Within PBEsol, Cu₂SiSe₃ in P2₁/c is found to have a hole conductivity effective mass (directional harmonic mean) of 1.042 m_0.
Within r²SCAN+rVV10, GeH₃Cl (germyl chloride) in Cmc2₁ (remark: doubtful) is found to have a hole conductivity effective mass (directional harmonic mean) of 1.604 m_0.
Within rSCAN, BiSbO₄ (bismuth antimonate) in Cmc2₁ is found to have a hole conductivity effective mass (directional harmonic mean) of 1.767 m_0.
Within rVV10+SOC, RuF₂Cl₂ in Cmmm (remark: not the ground state; doubtful) is found to have a hole conductivity effective mass (directional harmonic mean) of 1.673 m_0.
1T-Gd₂CCl₂ was studied in r²SCAN+SOC (remark: doubtful), where its hole conductivity effective mass (directional harmonic mean) equals 1.334 m_0.
RbSeO₂F in P2₁/m (-0.8% isotropic strain within the (001) plane) was studied in PBEsol (remark: doubtful), where its hole conductivity effective mass (directional harmonic mean) equals 3.555 m_0.
Within PBEsol, SnTlSbBr₆ in P312 is found to have a hole conductivity effective mass (directional harmonic mean) of 0.528 m_0.
C₁₇H₁₅PO₄ in P1 was studied in rVV10 (remark: doubtful: the cell isn't fully relaxed), where its hole conductivity effective mass (directional harmonic mean) equals 2.715 m_0.
Within PBEsol, lanthanum stannate pyrochlore (under uniaxial strain of -2% in the [001] direction) is found to have a hole conductivity effective mass (directional harmonic mean) of 0.995 m_0, an E_strained − E_unstrained of 3.473 meV atom⁻¹ and an axial stress under uniaxial loading (tensile positive) of -3.913 GPa.
YPO4 in P6222 was studied in HSE06 (remark: doubtful), where its hole conductivity effective mass (directional harmonic mean) equals 3.430 m_0.
Al₄Ga₂P₃Sb₃ in P4̄m2 (22% unlike-species pairs, P4̄m2 ordering) was studied in r2SCAN, where its hole conductivity effective mass (directional harmonic mean) equals 0.221 m_0.
HfSn2GeO8 in Cmmm was studied in r2SCAN, where its hole conductivity effective mass (directional harmonic mean) equals 1.662 m_0, its G_Hill equals 108.3 GPa, its VRH-averaged elastic modulus E equals 279.2 GPa, its VRH Poisson's ratio equals 0.289 and its speed of sound (longitudinal, polycrystalline) equals 7.012 km/s.
C₂INO in P1̄ was studied in MGGAC, where its hole conductivity effective mass (directional harmonic mean) equals 1.737 m_0.
Within rVV10, C2N2Te4 in P21/c is found to have a hole conductivity effective mass (directional harmonic mean) of 0.687 m_0, a G_Hill of 3.27 GPa, a VRH-averaged elastic modulus E of 8.94 GPa and a VRH Poisson's ratio of 0.368.
A two-dimensional (2D) nanosheet of InCl₃ (indium trichloride) (using the InBr₃ cell parameters) was studied in r2SCAN (remark: doubtful), where its hole conductivity effective mass (directional harmonic mean) equals 5.786 m_0.
Ag₂SbGaTe₄ in C2 was studied in r2SCAN (remark: doubtful), where its hole conductivity effective mass (directional harmonic mean) equals 0.489 m_0.